Task: estimate the r2SCAN result for tetragonal Mn3MoTi2 (P4/mmm).
Answer: states at the Fermi level per eV per atom of its element (Ti 3d) 0.23, states at the Fermi level per eV per atom of its element (Mo 4d) 0.22 and states at the Fermi level per eV per atom of its element (Mn 3d) 0.44

Task: estimate the r2SCAN result for tetragonal Pt2PdSc (P4/mmm).
Answer: states at the Fermi level per eV per atom of its element (Sc 3d) 0.34, states at the Fermi level per eV per atom of its element (Pd 4d) 0.77 and states at the Fermi level per eV per atom of its element (Pt 5d) 0.74

Task: estimate the r2SCAN result for La2Pd5Pt (Pbam).
Answer: states at the Fermi level per eV per atom of its element (La 5d) 0.32, states at the Fermi level per eV per atom of its element (La 4f) 0.028, states at the Fermi level per eV per atom of its element (Pd 4d) 0.056 and states at the Fermi level per eV per atom of its element (Pt 5d) 0.080

Q: What does r2SCAN give for Pd3Pb2Se2 (R-3m)?
A: The states at the Fermi level per eV per atom of its element (Pd 4d) is 0.40, the states at the Fermi level per eV per atom of its element (Pb 6s) is 0.045, the states at the Fermi level per eV per atom of its element (Pb 6p) is 0.19 and the states at the Fermi level per eV per atom of its element (Se 4p) is 0.37.

Task: estimate the r2SCAN result for cubic PdNi4Nb (F-43m).
Answer: states at the Fermi level per eV per atom of its element (Nb 4d) 0.40, states at the Fermi level per eV per atom of its element (Ni 3d) 0.57 and states at the Fermi level per eV per atom of its element (Pd 4d) 0.13

Q: What does r2SCAN give for C14 TiZn2 (P63/mmc)?
A: The states at the Fermi level per eV per atom of its element (Ti 3d) is 0.98 and the states at the Fermi level per eV per atom of its element (Zn 3d) is 0.014.

Task: estimate the r2SCAN result for tetragonal BiPd9Hf2 (P4/mmm).
Answer: states at the Fermi level per eV per atom of its element (Hf 5d) 0.24, states at the Fermi level per eV per atom of its element (Pd 4d) 0.15, states at the Fermi level per eV per atom of its element (Bi 6s) 0.018 and states at the Fermi level per eV per atom of its element (Bi 6p) 1.01

Q: What does r2SCAN give for tetragonal Sn2La4As (I-42d)?
A: The states at the Fermi level per eV per atom of its element (La 5d) is 1.08, the states at the Fermi level per eV per atom of its element (La 4f) is 0.089, the states at the Fermi level per eV per atom of its element (Sn 5s) is 0.008, the states at the Fermi level per eV per atom of its element (Sn 5p) is 0.15, the states at the Fermi level per eV per atom of its element (As 4s) is 0.008 and the states at the Fermi level per eV per atom of its element (As 4p) is 0.082.

Q: What does r2SCAN give for orthorhombic Pt5RhTi2 (Pbam)?
A: The states at the Fermi level per eV per atom of its element (Ti 3d) is 0.17, the states at the Fermi level per eV per atom of its element (Rh 4d) is 0.80 and the states at the Fermi level per eV per atom of its element (Pt 5d) is 0.47.

Q: What does r2SCAN give for Sc3NiPt2Sn3 (P-62m)?
A: The states at the Fermi level per eV per atom of its element (Sc 3d) is 0.25, the states at the Fermi level per eV per atom of its element (Ni 3d) is 0.23, the states at the Fermi level per eV per atom of its element (Pt 5d) is 0.11, the states at the Fermi level per eV per atom of its element (Sn 5s) is 0.034 and the states at the Fermi level per eV per atom of its element (Sn 5p) is 0.13.

Task: estimate the r2SCAN result for hexagonal Al9Fe2La (P6/mmm).
Answer: states at the Fermi level per eV per atom of its element (La 5d) 0.40, states at the Fermi level per eV per atom of its element (La 4f) 0.089, states at the Fermi level per eV per atom of its element (Fe 3d) 0.80 and states at the Fermi level per eV per atom of its element (Al 3p) 0.16

Task: estimate the r2SCAN result for monoclinic Sn12Y20C (P2/m).
Answer: states at the Fermi level per eV per atom of its element (Y 4d) 0.71, states at the Fermi level per eV per atom of its element (Sn 5s) 0.007, states at the Fermi level per eV per atom of its element (Sn 5p) 0.093 and states at the Fermi level per eV per atom of its element (C 2p) 0.12